At the scalar-relativistic MP2 level, the Zr + Cs system (two neutral atoms in free space) (spin treatment: unrestricted, state: lowest found) (remark: unlike r2SCAN's) shows a number of excess majority-spin electrons at a distance of 1.3 Å of 1, a number of excess majority-spin electrons at a distance of 1.4 Å of 3, a number of excess majority-spin electrons at a distance of 1.5 Å of 3, a number of excess majority-spin electrons at a distance of 1.6 Å of 3 and a number of excess majority-spin electrons at a distance of 2.8 Å of 3.
According to r²SCAN+rVV10, the reaction O-H* + InEt3 → O-InEt2* + C2H6 (first ligand exchange) on hydroxylated rutile SnO₂(110) with 4.7 on-top OH and 4.7 bridging OH per square nanometre (cell cross-section 1.29 nm² parallel to the surface) (remark: not checked against measurements; sensitive to the slab's thickness) has an energy of reaction from isolated reactants to isolated products, at the best site identified of -2.38 eV.
At the HSE06-D3(BJ)//r²SCAN+rVV10 level, the reaction O-H* + Ru(chd)(CO)3 → O-Ru(CO)3(chd·H)* (Ru(chd)(CO)3 = tricarbonyl(1,3-cyclohexadiene)ruthenium) at a full inhibitor layer of (dimethylamino)trimethylsilane (bound by SiMe3(NMe2) + H* → SiC3H9* + C2H7N; 2.8 per nm²), less one molecule per cell, on amorphous SiO2 with 4.1 OH per nm² (1.45 nm² cell) (remark: not checked against measurements; one patch of a glass that a learned potential made; the slab has a lower form) shows an E_TS − E(separated reactants) of 1.37 eV, a reaction barrier from the adsorbed state of 2.10 eV, a change in transition-state energy on inhibition, inhibited minus uninhibited, most favourable site on each surface of 1.50 eV and an adsorbed-product state energy with respect to the isolated reactants of 0.11 eV.
According to r²SCAN+rVV10, the reaction ZnEt2 → C4H9Zn* + H* (by C-H scission; ZnEt2 = diethylzinc) on bare Mo(110) slab (cell footprint 1.12 nm²) has an atoms-in-molecules (AIM) charge of the reacting Mo atom at the transition state of 0.42 e, an atoms-in-molecules (AIM) charge of the reacting C atom at the transition state of -0.44 e and an atoms-in-molecules (AIM) charge of the reacting H atom at the transition state of -0.27 e.
At the CCSD(T)//ωB97X-D3(BJ) level, gaseous TiCpH3 (name: (cyclopentadienyl)trihydridotitanium) (remark: not checked against measurements) shows a first vertical ionization energy of 9.83 eV, an ionization energy (adiabatic, cation rearranged) of 6.86 eV, an electron affinity (vertical) of 0.68 eV, an AEA of 1.08 eV and a vertical detachment energy of the anion of 1.32 eV.
According to ωB97M-V/SMD//B3LYP-D4, the first transition state in the aqueous cleavage of the Si-O bond of Si(OH)2F-OSi(OH)3 (a cluster model of SiO2) by HF with acetic acid (3 further explicit waters, etchant at 1 mol/L, its parts already together, associative path; at this point: Si-F forms) has a Wiberg bond index (WBI) for the Si-O bond to the departing group of 0.69, an intrinsic atomic orbital partial charge on the central silicon atom of 1.97 e, an IAO-derived partial atomic charge on the O being displaced of -1.02 e and a Si-F Wiberg bond order (forming bond) of 0.20.
According to r²SCAN+rVV10, rs-AlN with 4.17 cation% B (0 GPa, Al₄₆B₂N₄₈ quasirandom supercell, single configuration) has an effective coordination of Al atoms of 5.9, an average length of bonds to Al of 2.014 Å, an effective coordination of B atoms of 3.0, an average length of bonds to B of 1.505 Å, an effective coordination of N atoms of 5.2 and an average length of bonds to N of 1.946 Å.
At the r²SCAN molecular dynamics level, the O PKA in cubic MgO (Fm-3m, cubic) (T = 0 K, N = 184 atoms, CN = 6 (Mg), PKA direction [-0.24 -0.73 1], 37° off the PKA→Mg bond vector, impact parameter b = 0.7 Å to O 2.9 Å ahead) (remark: this method missed its lab check in oxides; from the kinematics of one head-on collision with a free atom) shows a minimum xenon ion kinetic energy to reach the recoil threshold for any stable defect of 61.2 eV and a threshold electron energy for any lasting knock-on damage of 151 keV.
At the r2SCAN level, the 96 O atoms in a-InGaZnO₄ (defect-free, melt-quenched sample 2) (remark: not checked against measurements; a learned potential made the glass) shows a mean initial-state O 1s core-level shift (CLS) of the 6 sites with 3 In and 1 Zn nearest neighbours, relative to the mean binding energy of all O sites of -0.15 eV, a mean initial-state O 1s core-level shift (CLS) of the 7 sites with 1 In and 2 Ga nearest neighbours, relative to the mean binding energy of all O sites of 0.06 eV, an initial-state ⟨ΔE_B⟩ for O 1s (13 sites coordinated by 1 In, 1 Ga and 1 Zn, relative to ⟨E_B⟩ of all O sites) of -0.32 eV and an initial-state ⟨ΔE_B⟩ for O 1s (11 sites coordinated by 1 In, 1 Ga and 2 Zn, relative to ⟨E_B⟩ of all O sites) of 0.22 eV.
At the r²SCAN+rVV10 level, wurtzite AlN with 25% Mg and 12.5% Ta on the cation sublattice (0 GPa, Al₃₀Mg₁₂Ta₆N₄₈ quasirandom supercell, single configuration) shows a mass per unit volume of 4.369 g/cm3, an ω_eff,⊥ of the polar phonons (⊥ c) of 611 1/cm and an effective polar phonon frequency for E ∥ c of 537 1/cm.
According to r²SCAN ΔSCF on r²SCAN+rVV10 geometries, an O atom (in C5H7O2; bonded to C, and to Hf of the surface) of reacted acetylacetone (enol) (split into C5H7O2 (on Hf) and H (on O)) on hydroxylated monoclinic HfO2(001), with 7.6 bridging OH per nm² (coverage 0.95 per nm²) (remark: not checked against measurements; other products may be lower) has an O 1s binding energy shift relative to O bonded to C in gas-phase acetylacetone of -0.80 eV, an initial-state part of the O 1s shift (relative to O bonded to C in gaseous Hacac) of 0.51 eV and a final-state (screening) part of the O 1s shift (relative to O bonded to C in gaseous Hacac) of -1.31 eV.
According to harmonic transition-state theory on r²SCAN+rVV10//rev-vdW-DF2, the reaction ScCp2* + AlH(CH3)2Cl* → Sc(CH3)Cp2* + AlH(CH3)Cl* on Al/Sc-terminated Al3Sc(111) (remark: the same calculation in rev-vdW-DF2 missed its lab check on barriers; only an estimate, as no saddle converged) has a common logarithm of the rate constant of the forward reaction in s⁻¹ per site, at 200 °C and unit coverages of 0.2, a common logarithm of the rate constant of the forward reaction in s⁻¹ per site, at 300 °C and unit coverages of 2.3, a common logarithm of the rate constant of the forward reaction in s⁻¹ per site, at 400 °C and unit coverages of 3.7 and a log10 of the reverse rate coefficient in s⁻¹ per surface site at 300 °C, for unit coverages of the reacting species of 5.1.
According to optB88-vdW//rev-vdW-DF2, the reaction Ti(CH3NCH2)(N(CH3)2)2(Cp)* → Ti(N(CH3)2)2(Cp)* + CH3NCH2* on Si-terminated C49-TiSi2(021) (axes a < c < b) (remark: the same calculation in rev-vdW-DF2 missed its lab check) has an activation energy from the adsorbed reactant of 1.02 eV.
According to harmonic transition-state theory on rev-vdW-DF2, the elementary step SiH₂OH* + * → SiH₂* + OH* on Ru(10-15) (remark: this method missed its lab check on barriers; a bond is so stretched that an adsorbate may be little more than its pieces; the barrier may be far too high, as the path may not begin at the reactant's lowest pose) has a log10(k_f/s⁻¹) at 200 °C of 1.7, a log10(k_f/s⁻¹) at 300 °C of 3.6 and a log10(k_f/s⁻¹) at 400 °C of 4.9.
At the RPBE//rev-vdW-DF2 level, the reaction C2H6* → 2 CH3* on Si-terminated CoSi2(111) (remark: not checked against measurements) shows a reaction energy for separately adsorbed reactants and products of 0.02 eV.
According to DD-r²SCAN, O_{As}-B_{Ga} in GaAs (ground-state structure at each charge state q) has a lowest principal value of the elastic dipole tensor for q = -1, E_F = E_VBM (positive = expansive) of -23.2 eV, an elastic dipole tensor, middle principal component, q = -1, E_F at VBM, positive if the defect expands the lattice of -11.6 eV and a largest principal value of the elastic dipole tensor in charge state -1 with the Fermi level at the VBM (positive for lattice expansion) of -1.6 eV.
At the rev-vdW-DF2 level, SiCl4 adsorbed on θ-TaN(0001), with a full layer of NH in the places of the next N (coverage 1.12 per nm², intact) (remark: not checked against measurements; an idealized termination) shows an E_ads (negative for stable adsorption) of -0.36 eV.
At the RPBE//rev-vdW-DF2 level, Al(N(CH₃)₂)3Cl adsorbed on the Al-terminated γ-TiAl(110) surface (remark: the same calculation in rev-vdW-DF2 missed its lab check) shows an E_f [Al(s)/CH₄(g)/NH₃(g)/HCl(g)/H₂(g) references] of 4.43 eV.
According to PBEsol, the band of the Si-Cl stretch of Cl bonded to Si (2 modes per cell) at the reacting site after the step SiH2Cl2(g) → SiH2Cl* + Cl* (at the two atoms of one dimer (bare Si and bare Sn)) on Si(001)-2×1 with all other surface sites capped by H (cell covering 2.4 square nanometres) (remark: the product may have lower forms) has a harmonic freq. (intensity-weighted avg.) of 528 1/cm.
At the collision-limit rate theory on CCSD(T)//ωB97X-D3(BJ) level, the gas-phase protolysis ZnCl2 + HN(CH3)2 → Zn(N(CH3)2)Cl + HCl (remark: the same calculation in ωB97M-V missed its lab check on rates; no saddle was found, and the real rate may be far lower) shows a log10 k_∞ at 100 °C (upper limit, k_∞ in cm³ molecule⁻¹ s⁻¹) of -24.4, a log10 k_∞ at 200 °C (upper limit, k_∞ in cm³ molecule⁻¹ s⁻¹) of -21.2, a log10 k_∞ at 300 °C (upper limit, k_∞ in cm³ molecule⁻¹ s⁻¹) of -19.1 and a log10 k_∞ at 400 °C (upper limit, k_∞ in cm³ molecule⁻¹ s⁻¹) of -17.7.
At the PBEsol on r²SCAN+rVV10 geometries level, Sn in place of Ti at the head-to-tail 90° domain wall on (101) in tetragonal PbTiO3 (charge 0, defect at (0.5, 0.5, 0.5) of the non-polar parent's cell, one defect per 89 Å² of wall) (remark: not checked against measurements) shows a defect–wall interaction energy, with attraction counted as positive of 0.130 eV and an abs(E_domain 1 − E_domain 2) of the defect of 0.000 eV.
According to dielectric-dependent range-separated hybrid r²SCAN, a vacancy of S beside a vacancy of S across the layer in free-standing monolayer 2H-WS2 has an equilibrium charge state at midgap of 0.00 e, a most positive stable charge state of 0.00 e and a lowest thermodynamically stable charge state of -1 e.
At the r²SCAN+rVV10 level, a stack of α-In2Se3 (fourfold side down), α-In2Se3 (fourfold side up) and α-In2Se3 (fourfold side down) (bottom to top) in AbBcA BaCcB CaAbC stacking (stacking listed bottom to top, anions in uppercase) (remark: not checked against measurements) shows a contribution of layer 2 from the bottom to the conduction band minimum of 44 % and a contribution of layer 3 from the bottom to the conduction band minimum of 43 %.
According to RPBE on rescaled rev-vdW-DF2 geometries, the Al-terminated Al₃Ti(110) slab with Si substituted at one Al site 1.1 Å below the surface (remark: the same calculation in rev-vdW-DF2 missed its lab check on pure metals) has a substitution energy E_sub (Si on the Al site, elemental solid reference states) of -0.14 eV and an impurity segregation energy, E(this site) − E(same site type 4.0 Å deep) of 0.13 eV.